DFT results

orthorhombic ZnRh<sub>3</sub>Sr<sub>3</sub> (Cmcm) / r²SCAN+rVV10 / Wulff shape elongation 1.04 / equilibrium morphology flatness 1.23 / percentage of total facet area from the dominant form in the equilibrium morphology 19 % / Wulff-averaged surface energy 1.03 J m-2 / 5 nm particle formation energy -0.133 eV/atom / sphericity of the Wulff shape 0.95
rhombohedral La<sub>9</sub>C<sub>48</sub>O<sub>8</sub> (R-3m) / r²SCAN+rVV10 / Wulff shape elongation 1 / equilibrium morphology flatness 5.54 / percentage of total facet area from the dominant form in the equilibrium morphology 67 % / Wulff-averaged surface energy 0.90 J m-2 / 5 nm particle formation energy -0.662 eV/atom / sphericity of the Wulff shape 0.61
orthorhombic W<sub>4</sub>V<sub>5</sub>S (Cmcm) / DFT (r2SCAN) / Wulff shape elongation 1.03 / equilibrium morphology flatness 1.96 / percentage of total facet area from the dominant form in the equilibrium morphology 48 % / Wulff-averaged surface energy 2.17 J m-2 / 5 nm particle formation energy 0.007 eV/atom / sphericity of the Wulff shape 0.83
orthorhombic InIrMg (Fddd) / r²SCAN+rVV10 / Wulff shape elongation 1.03 / equilibrium morphology flatness 1.05 / percentage of total facet area from the dominant form in the equilibrium morphology 30 % / Wulff-averaged surface energy 1.37 J m-2 / 5 nm particle formation energy -0.115 eV/atom / sphericity of the Wulff shape 0.95
monoclinic Sc<sub>21</sub>KTe<sub>32</sub> (P2/m) / r²SCAN+rVV10 / Wulff shape elongation 1.06 / equilibrium morphology flatness 1.19 / percentage of total facet area from the dominant form in the equilibrium morphology 36 % / Wulff-averaged surface energy 0.51 J m-2 / 5 nm particle formation energy -1.289 eV/atom / sphericity of the Wulff shape 0.89
cubic V<sub>2</sub>TiO<sub>7</sub> (Pa-3) / DFT (r2SCAN) / Wulff shape elongation 1 / equilibrium morphology flatness 1 / percentage of total facet area from the dominant form in the equilibrium morphology 100 % / Wulff-averaged surface energy 0.39 J m-2 / 5 nm particle formation energy -2.694 eV/atom / sphericity of the Wulff shape 0.81
trigonal Zr<sub>2</sub>Sc<sub>2</sub>LuCsN<sub>6</sub> (P-3m1) / DFT (r2SCAN) / Wulff shape elongation 1 / percentage of total facet area from the dominant form in the equilibrium morphology 96 %
La3SnO2 (I4/mmm) / r²SCAN+rVV10 / Wulff shape elongation 1 / equilibrium morphology flatness 1 / percentage of total facet area from the dominant form in the equilibrium morphology 44 % / Wulff-averaged surface energy 1.01 J m-2 / 5 nm particle formation energy -2.265 eV/atom / sphericity of the Wulff shape 0.97